DFT results

Cr2TaO6 in P4_2/mnm / r2SCAN+U+rVV10 / magnetic moment per atom: 0.6 μB/atom
NiBO3 in R-3 / r2SCAN+U / largest local moment: 1.62 Bohr magnetons / μ0M: 0.28 T / magnetic energy difference ΔE = E_other − EFM (lowest-energy other order): 17 meV per magnetic atom